Calculated properties

| Compound | Space group | Case | measured | Functional | Remark | Result |
|---|---|---|---|---|---|---|
| CoCd3SeS3 | Amm2 | - | - | GGA-PBE | doubtful | mh* (harmonic average over directions) 0.281 m_e |
| ordered Mg0.8Zn0.2O | C2/m | point defect V(O) (q = 0) (next to 6 Mg), 30-atom cell, from the pure elements | - | GGA-PBEsol | - | formation energy E_f 6.8 eV |
| B2 caesium bromide(110) | - | 12.0 Å film | CsBr (Pm-3m): ionisation energy 7.29 eV (photoelectric threshold) | HSE06@PBE | - | valence band maximum below the vacuum level 6.1 eV |
| KCsSe(110) | F-43m | 11.3 Å film | - | revTPSS | - | valence band maximum below the vacuum level 3.3 eV |
| AlSc | R-3m | - | - | GGA-PBEsol | - | ρ0 × λ (∥ c) 19.98 10⁻¹⁶ Ω m² |
| ordered Cd0.25Zn0.75O | Amm2 | - | - | DFT-LDA | - | V/N 13 Å³/atom |
| CdCa3O4 | P4/mmm | - | - | GGA-PBEsol | - | formation energy from the elements -2.6 eV atom⁻¹ |
| Y2OTe2(11-20) | P-6m2 | 6.0 Å film | - | HSE06@PBE | - | calculated min. direct gap 1.654 eV |
| ordered In0.75Ga0.25Se0.625S0.375 | Pm | point defect Br(Se) (site 1 of 5), 10% Br | - | PBE+D3(BJ) | doubtful: the moment doesn't fit the electron count, so bands are partly filled on this k-mesh | total spin moment ms of the cell 0.556 μ_B; largest single-site spin moment (m_max) 0.042 μ_B |
| 4H-carborundum(10-10) | P6_3mc | 5.4 Å film, hydrogen-capped | - | PET-OMAD-S+D3(BJ) (machine-learned potential) | - | γ (relative to bulk and molecular H2) 0.324 J/m² |
| PdBeF6 | R-3 | - | - | SevenNet-0 (machine-learned potential) | - | elastic stiffness coefficient c44 34.45 GPa; Voigt-Reuss-Hill Poisson ratio ν_VRH 0.256; aggregate compressional wave velocity VP 4.592 km/s; polycrystalline transverse sound velocity 2.630 km/s; θD^el 390.6 K |
| CuPt-ordered InGaSb2 | R3m | (11-20) surface, 4.4 Å film | - | DFT-LDA | - | E_vac − E_CBM 4.0 eV |
| In5P4Sb | I-4m2 | (100) surface, 4.3 Å film | - | GGA-PBEsol | - | E_vac − E_CBM 3.7 eV |
| PbGe5(001) | C2/m | 9.8 Å film | - | GGA-PBE | - | γ_surf 0.8 J/m² |
| BaNa4S2Br2 | P4/mmm | point defect O(i) (q = 0), 36-atom cell | - | HSE | - | calculated widest band gap in the vicinity of the Fermi level 3.211 eV; calculated electronic gap between occupied and empty levels 3.211 eV |
| CoCu | P-6m2 | (11-20) surface, 6.1 Å film | - | GGA-PBEsol | - | net magnetic moment μ 0.9 μ_B/atom |
| LiAg2 | P-3m1 | neutral Ag vacancy, 27-atom cell | - | GGA-PBE | - | mean radial displacement of the defect's first coordination shell (positive outward) -0.026 Å; max. displacement of host atoms 0.034 Å |
| V2NbB3 | I4/mmm | - | - | DFT-LDA | - | calculated density 6.142 g/cc; average nearest-neighbour interatomic distance 2.109 Å; lattice constant a 3.076 Å; c-axis lattice parameter 12.98 Å; mean V–neighbor distance (6 nearest neighbors) 2.161 Å; mean Nb–neighbor distance (6 nearest neighbors) 2.194 Å |
| Rh3Ag | Pm-3m | - | - | GGA-PBEsol | - | formation energy from the elements 0.3 eV atom⁻¹ |
| A-type lanthanum sesquioxide | - | point defect Ce(La), 1 in 12 | undoped La2O3 (P-3m1): band gap 5.4 eV | GGA-PBE | - | calculated widest band gap in the vicinity of the Fermi level 3.378 eV; calculated electronic gap between occupied and empty levels 0.000 eV |
| NiMg3C4(010) | Immm | 4.3 Å film | - | GGA-PBEsol | - | valence band maximum below the vacuum level 4.0 eV |
| pyrite-type copper diselenide(001) | - | 6.0 Å film | - | GGA-PBE | doubtful: it includes the strain energy of another functional's geometry | γ_surf 0.1 J/m² |
| beta-tritin tetranitride(0001) | - | 8.7 Å film | - | GGA-PBEsol | - | WF 5.8 eV |
| aluminum orthotantalate(001) | C2/m | 6.1 Å film | - | r²SCAN+D3(BJ)-ATM | - | E_vac − E_CBM 2.3 eV |
| ZnCd2Te3(100) | I-4m2 | 6.8 Å film | - | PBE+D3(BJ) | doubtful: it includes the strain energy of another functional's geometry | γ_surf 0.4 J/m² |
| Nb2CN | P-3m1 | point defect V(Nb) (q = 0), 36-atom cell, from the pure elements | - | revPBE | doubtful: it includes the strain energy of another functional's geometry | formation energy E_f 3.3 eV |
| HfGeW2O10 | Pmm2 | - | - | HSE06@PBE | - | calculated Eg 1.9 eV |
| AlGa2As3 | P3m1 | point defect Ga(As) (q = 0) (next to 1 Al and 3 Ga), 54-atom cell | - | r²SCAN | doubtful | total spin moment ms of the cell 0.500 μ_B; largest single-site spin moment (m_max) 0.075 μ_B |
| Pd2Pt2GeSi3 | Pm | - | - | PET-MAD-S 1.6 (machine-learned potential) | - | bulk modulus B0 156 GPa |
| MoPI | P6_3mc | atomically thin sheet, 2 layers | - | r²SCAN+rVV10 | doubtful | WF 3.4 eV |
| rock-salt SnSb | Fm-3m | - | a = 6.13 Å (NaCl type), density 6.94 g/cm³ (B1) | GGA-PBE | - | lattice constant a 6.190 Å; calculated density 6.736 g/cc; average nearest-neighbour interatomic distance 3.095 Å; smallest interatomic separation 3.095 Å |
| ordered WS0.5Se1.5 | P3m1 | point defect Li(i) (q = 0), 24-atom cell, from the pure elements | - | PBE+D3(BJ) | - | formation energy E_f -0.3 eV |